DFT results

Bi3Te2S (P-3m1), Cd replacing Bi (next to 3 Bi), 1 in 18; HSE06+D3(BJ) (remark: doubtful: it includes the strain energy of another functional's geometry); substitutional energy: 0.89 eV
Sb2Se2Te (R3m), I substituting for Te, 1 in 7; HSE06+D3(BJ); substitutional energy: 0.15 eV
Al3CuNb2 (R-3m), Si replacing Al, 1 in 12; PET-MAD-S 1.6 (machine-learned potential); substitutional energy: 0.04 eV
SnSrLi2Se4 (I-42m), Na replacing Li, 1 in 8; r2SCAN+SOC (remark: doubtful: it includes the strain energy of another functional's geometry); substitutional energy: 0.30 eV
Ga2S2Te (I4_1md), Se replacing Te, 1 in 6; r2SCAN+rVV10; substitutional energy: -0.34 eV
Fe3Te4 (R-3), P replacing Te (3-fold site), 1 in 16; GAM (remark: doubtful: it includes the strain energy of another functional's geometry); substitutional energy: 0.40 eV
Zn3PtY2 (Pmm2), Cd replacing Zn (next to 2 Pt and 1 Zn), 1 in 24; r²SCAN; substitutional energy: 0.56 eV
zircon lutetium vanadate, Ru replacing vanadium, 1 in 6; r²SCAN; substitutional energy: 7.50 eV
SnZrS2Se2 (Cm), Bi replacing Sn (5-fold site), 1 in 4; BEEF-vdW (remark: doubtful: it includes the strain energy of another functional's geometry); substitutional energy: 0.53 eV
ZrPS (C2/m), Br substituting for S, 1 in 10; GGA-PBEsol; substitutional energy: 0.30 eV
Al3Zr5N (P6_3/mcm), P replacing N, 1 in 4; GGA-PBEsol; substitutional energy: 1.38 eV
SnCdGeO4 (Pmc2_1), Si replacing Ge, 1 in 4; r²SCAN (remark: doubtful: it includes the strain energy of another functional's geometry); substitutional energy: -1.02 eV